compound & space group & functional & remark & formation enthalpy [eV atom⁻¹] \\
\hline
C6H28N6S6Si2 & No. 2 & PBEsol+D3 & doubtful: it includes the strain energy of another functional's geometry & -0.4 \\